Q: What does DFT-r2SCAN give for magnesium zirconium nitride (MgZrN2) (space group R-3m, rhombohedral) ((0001)-plane biaxial strain: -3%)?
A: The volume per atom is 10.9 Å³ per atom.

Task: estimate the DFT-PBEsol result for CuAlSe2 (space group P42/m).
Answer: compression modulus 14 GPa
When CuAlSe2 (chalcopyrite, I-42d) is measured, the bulk modulus is 84 GPa.

Q: What does DFT-PBEsol give for Sn5Si3 (space group P-43m)?
A: The compression modulus is 55 GPa.

Q: What does AM05 give for Cs2RuClBr5 (space group I4mm, tetragonal)?
A: The density of electronic states g(E) within roughly 0.2 eV on either side of the Fermi level is 0.703 states/eV per atom, the spin polarisation near the Fermi level is -99.88 % and the maximum local spin moment is 1.372 Bohr magnetons.